Crystal  Symmetry  Method  ΔH_f [eV/atom]
Li4HfS4  I-42m  OFR2  -1.4